Crystal  Case  Functional  Remark  Strain energy relative to the stress-free cell [meV per formula unit]  Mean in-plane stress (positive if tensile) [GPa]
oxygen-deficient Y-doped rutile TiO₂ (2 Ti-site Y and 1 O vacancy in 8 f.u.)  most stable structure found, monoclinic Cm, (110) film epitaxially constrained to IrO₂  r²SCAN+rVV10  not checked against measurements; the rutile cell may be better seen as another phase, as it has trigonal-prismatic sites; the rutile cell is partly reconstructed; for one orientation of the dopants  76.7  -2.7